First-principles data

Within HISS, Mg_Ga in beta-Ga2O3 (No. 12) (Ga site with 6 O ligands, mean bond length 2.00 Å, net spin moment 1 μB when the charge is 0 and 0 μB when it is -1) (remark: this level is far from its measurements; such values missed their lab check) is found to have a free-to-bound emission linewidth at 0 K (electron capture in charge state 0) of 0.60 eV.
Within DFT (r2SCAN), Se_Si–Se_Si in Si (net spin moment: 0 μB for charge +2, 1 μB for charge +1) (remark: such values missed their lab check) is found to have a free-to-bound emission linewidth at 0 K (electron capture in charge state +2) of 0.05 eV and a luminescence band width at 0 K for capture of a hole by the defect with charge +1 of 0.05 eV.
Hg_Ga in InGaZnO4 (No. 10) (ordered cations, spin moment of 1 μB in the 0 charge state and 0 μB in the -1 charge state) was studied in DD-r2SCAN (remark: such values missed their lab check), where its free-to-bound emission linewidth at 0 K (electron capture in charge state 0) equals 0.47 eV and its luminescence band width at 0 K for capture of a hole by the defect with charge -1 equals 0.42 eV.
Within DD-r2SCAN, Ru_C in C (No. 227) (net spin moment: 1 μB for charge +1, 0 μB for charge 0) (remark: such values missed their lab check) is found to have a free-to-bound emission linewidth at 0 K (electron capture in charge state +1) of 0.19 eV.